Calculated properties

At the r2SCAN on HSE06 geometries level, a pair made of substitutional Zn and substitutional Ga in diamond cubic Si (charge 0, spin 1/2, about Cs symmetry, nucleus: Si with 3 Si at 2.32 to 2.36 Å and 1 Zn at 2.39 Å, with the most spin, mean of 2 alike) (remark: probably depends on the cell's size; the isotropic part lacks core polarization) shows an isotropic ²⁹Si hyperfine coupling a of -37.3 MHz and an axial ²⁹Si hyperfine coupling b (A∥ = a + 2b) of -14.6 MHz.

According to DD-PBE0 on HSE06 geometries, a Si-site vacancy in β-Si3N4 [#176] (charge 0, spin 1, about Cs symmetry, nucleus: Si with 4 N at 1.70 to 1.74 Å, 1.7 Å from the atom with the most spin, mean of 2 alike) (remark: the isotropic part lacks core polarization) has an isotropic ²⁹Si hyperfine coupling a of 16.0 MHz and an axial ²⁹Si hyperfine coupling b (A∥ = a + 2b) of -0.44 MHz.

According to r2SCAN on HSE06 geometries, Nb at the Si position in α-quartz SiO2 [#154] (charge 0, spin 1/2, about C2 symmetry, nucleus: Si with 4 O at 1.60 to 1.62 Å, 3.22 Å from the atom with the most spin, mean of 2 alike) (remark: the isotropic part lacks core polarization) has an isotropic ²⁹Si hyperfine coupling a of -14.7 MHz and an axial ²⁹Si hyperfine coupling b (A∥ = a + 2b) of -1.09 MHz.

According to PBEsol on HSE06 geometries, the W interstitial in 4H-SiC (4H polytype, charge +1, spin 1/2, about C3v symmetry, nucleus: Si with 4 C at 1.86 to 1.89 Å, 4.93 Å from the atom with the most spin, mean of 3 alike) (remark: the isotropic part lacks core polarization) has an isotropic ²⁹Si hyperfine coupling a of -7.72 MHz and an axial ²⁹Si hyperfine coupling b (A∥ = a + 2b) of -0.41 MHz.